Within rev-vdW-DF2, solid Zn(C8H14NO2)2 (C8H14NO2 has SMILES CCCN=C(C)C=C([O-])OC) (molecular crystal, space group P-1, 2 formula units per primitive cell) is found to have a mean bond length ⟨d(Zn–O)⟩ of 2.015 Å, a mean bond length ⟨d(Zn–N)⟩ of 1.976 Å, a shortest intermolecular d(C···H) of 2.65 Å, a nearest H–H distance between neighbouring molecules of 2.15 Å, a shortest intermolecular d(O···H) of 2.52 Å and a shortest intermolecular d(Zn···C) of 4.13 Å.

solid Zn2(C8H18NO)2(Et)2 (C8H18NO has SMILES CC(CC(C)(C)[O-])N(C)C) (molecular crystal, space group P-1, Z = 1 in the primitive cell) was studied in rev-vdW-DF2, where its mean bond length ⟨d(Zn–O)⟩ equals 2.006 Å, its mean bond length ⟨d(Zn–C)⟩ equals 1.981 Å, its mean bond length ⟨d(Zn–N)⟩ equals 2.225 Å, its nearest H–H distance between neighbouring molecules equals 2.24 Å, its shortest intermolecular d(C···H) equals 2.86 Å and its nearest C–C distance between neighbouring molecules equals 3.58 Å.

Within rev-vdW-DF2, solid Zn4(C6H10NO2)4(Me)4 (C6H10NO2 has SMILES O=C([O-])N1CCCCC1) (molecular crystal, space group P42/n, Z = 2 in the primitive cell) is found to have a mean bond length ⟨d(Zn–O)⟩ of 2.058 Å, a mean bond length ⟨d(Zn–C)⟩ of 1.959 Å, a nearest H–H distance between neighbouring molecules of 2.17 Å, a shortest intermolecular d(C···H) of 2.89 Å, a nearest C–C distance between neighbouring molecules of 3.56 Å and a shortest intermolecular d(Zn···C) of 3.94 Å.

Within rev-vdW-DF2, solid Zn(C8H14NO)2 (C8H14NO has SMILES CCCN=C(C)C=C(C)[O-]) (crystallizing as discrete molecules in C2, with Z = 2 for the primitive cell) is found to have a mean bond length ⟨d(Zn–O)⟩ of 1.975 Å, a mean bond length ⟨d(Zn–N)⟩ of 1.972 Å, a shortest intermolecular d(O···H) of 2.31 Å, a nearest H–H distance between neighbouring molecules of 2.17 Å, a shortest intermolecular d(C···H) of 2.74 Å and a shortest intermolecular d(Zn···C) of 4.09 Å.